Simulation summary

compound; case; theory; quadrupole coupling eQVzz/h of ⁷³Ge [MHz]; field-gradient asymmetry η; net spin on the atom (in its Voronoi cell) [electrons]
argutite (germanium dioxide); (V(Ge)–F(O)) defect complex, charge -2, spin 1/2, about Cs symmetry, nucleus: Ge with 6 O at 1.77 to 1.95 Å, 3.36 Å from the atom with the most spin, mean of 2 alike; HSE06; 47.1; 0.47; -0.001